First-principles data

According to r2SCAN+SOC, Se on the Br site (site 1 of 2) in Rb₂WClBr₅ (I4mm) (site fraction 1/20) has a DOS within ~0.4 eV of EF of 0.586 states/eV per atom.
According to HSE06, Ca₃PCl₃ perovskite has an arithmetic mean of the Voigt and Reuss shear moduli of 28.65 GPa, an E_Hill of 70.15 GPa, an elastic stiffness c11 of 97.37 GPa, an elastic stiffness c12 of 14.89 GPa, an elastic stiffness c44 of 22.38 GPa and a Poisson's ratio (Voigt–Reuss–Hill average) of 0.224.
According to HSE06, Cu₂CdGeS₃Se (Cm) has a formation energy from the elements of -0.52 eV/atom.
According to PBEsol, the (001) surface of ScPdGa (Pnma) (7.5 Å film) has a DOS within ~0.2 eV of EF of 0.768 states/eV per atom.